N2H4(ads) → 2 NH2(ads) on Mo(110) with 8.0 preadsorbed O atoms per nm², A = 1.12 nm²; harmonic transition-state theory on rev-vdW-DF2 (remark: this method missed its lab check on clean surfaces' barriers; any barrier to entering the layer is left out); log10 of the reactive uptake coefficient at 300 °C, excluding site blocking by the layer: 0.0
transfer of one I atom from adsorbed Al(Me-amd)I2 to the Al/Co-terminated CoAl(110) surface to give adsorbed Al(Me-amd)I, Me-amd: N,N'-dimethylacetamidinate; harmonic transition-state theory on RPBE//rev-vdW-DF2; reactive sticking coefficient at 300 °C (log10): 0.0
reaction Ru(PhEt)(chd)* → Ru(cyclo[CH2CHCHCHCHCH])(PhEt)* + H* on Ru(0001) precovered with 7.5 NH per nm², 1.59 nm² cell, PhEt: ethylbenzene, chd: 1,3-cyclohexadiene; harmonic transition-state theory on rev-vdW-DF2 (remark: this method missed its lab check on clean surfaces' barriers; any barrier to entering the layer is left out; may be too fast, as any rise to the separated fragments isn't counted); log10 of the reactive uptake coefficient at 300 °C, excluding site blocking by the layer: -3.1
reaction RhCp(CO)2* → Rh(cyclo[CCHCHCHCH])(CO)2* + H* on Rh(111) precovered with 1.3 (Cp) per nm², A = 1.57 nm²; harmonic transition-state theory on optB88-vdW//rev-vdW-DF2 (remark: the same calculation in rev-vdW-DF2 missed its lab check on clean surfaces' barriers; the barrier may be too high, as the path starts above the reactants' lowest state; may be too fast, as any rise to the separated fragments isn't counted); log10 of the reactive uptake coefficient at 300 °C, excluding site blocking by the layer: 0.0
reaction HF* → F* + H* on Al-terminated θ-CuAl2(001) precovered with 10.9 F per nm², A = 1.46 nm²; harmonic transition-state theory on rev-vdW-DF2 (remark: this method missed its lab check on clean surfaces' barriers; the layer has a lower arrangement that the search missed; the barrier may be too high, as the path starts above the reactants' lowest state; the surface itself rearranges; counts from the reactant's rearranged layer; the top may be too high, as its layer is in a higher form than the reactant's; the search may have missed a lower arrangement of the layer; may include a further rebuilding of the surface; any barrier to entering the layer is left out; the saddle is mainly another motion than the bond's breaking); log10 of the reactive uptake coefficient at 300 °C, excluding site blocking by the layer: -2.1
reaction HBr* → Br* + H* on Si-terminated C54-TiSi2(111) precovered with 8.8 Br per nm², A = 1.36 nm²; harmonic transition-state theory on rev-vdW-DF2 (remark: this method missed its lab check on clean surfaces' barriers; the layer has a lower arrangement that the search missed; the surface itself rearranges; the layer rearranges into a higher form than its reference, and a lower one may exist; the search may have missed a lower arrangement of the layer; may include a further rebuilding of the surface; the layer is metastable); log10 of the reactive uptake coefficient at 300 °C, excluding site blocking by the layer: -7.2
IrF6(a) → IrF5(a) + F(a) on the Ir(111) surface with a preadsorbed aluminum density of 11.6 atoms/nm², A = 1.03 nm²; harmonic transition-state theory on RPBE//rev-vdW-DF2 (remark: the surface itself rearranges; the search may have missed a lower arrangement of the layer; no saddle was found on the path; may be too fast, as any rise to the separated fragments isn't counted; further bonds break past the saddle); reactive sticking coefficient at 300 °C (log10): 0.0
splitting of surface-bound MoO2Br2 into adsorbed MoO2Br and one bromine adatom on the silicon-terminated (112) face of tetragonal MoSi2 precovered with 12.1 oxygen atoms per square nanometer, A = 1.24 nm²; harmonic transition-state theory on rev-vdW-DF2 (remark: this method missed its lab check on clean surfaces' barriers; the layer has a lower arrangement that the search missed; the surface itself rearranges; the layer rearranges into a higher form than its reference, and a lower one may exist; may include a further rebuilding of the surface); log10 of the reactive uptake coefficient at 300 °C, excluding site blocking by the layer: -10.9
the reaction Si3H8* → SiH3SiHSiH3* + H* on Ni-terminated δ-Ni2Si(100) (axes b < a < c); harmonic transition-state theory on r2SCAN+rVV10//rev-vdW-DF2 (remark: the same calculation in rev-vdW-DF2 missed its lab check on barriers; the barrier may be too low, as DFT didn't follow the whole path; it probably has a faster way to split); reactive sticking coefficient at 300 °C (log10): 0.0
the reaction SiFI3* → SiI3* + F* on Si-terminated MnP-type RhSi(011) (axes b < a < c); harmonic transition-state theory on RPBE//rev-vdW-DF2 (remark: the path may rise further; only an estimate, as no saddle converged; a reactant or product has no intact minimum; further bonds break past the saddle); reactive sticking coefficient at 300 °C (log10): -11.9
reaction HI* → H* + I* on Al/Ni-terminated NiAl(110) precovered with 4.3 I per nm², A = 0.94 nm²; harmonic transition-state theory on optB88-vdW//rev-vdW-DF2 (remark: the same calculation in rev-vdW-DF2 missed its lab check on clean surfaces' barriers; any barrier to entering the layer is left out); log10 of the reactive uptake coefficient at 300 °C, excluding site blocking by the layer: -0.1